| crystal | symmetry | case | method | remark | result |
|---|---|---|---|---|---|
| SrCaSb | I4/mmm | - | GGA-PBEsol | without LO-TO splitting | top zone-centre optical mode 213 1/cm |
| L12 Pt3Sn | - | +1% equibiaxial strain in (111), other strain components zero | HISS+SOC | - | lowest Γ-point phonon frequency excluding acoustic modes (imaginary reported as negative) 91.84 1/cm |
| wurtzite CdSe | P63mc | - | bond-order (force field) | - | ΔE relative to the ZB phase 0.32 meV atom⁻¹ |
| B2 NiMn | Pm-3m | +3% uniaxial strain along [111] | LDA | - | lowest Γ-point phonon frequency excluding acoustic modes (imaginary reported as negative) 235.0 1/cm |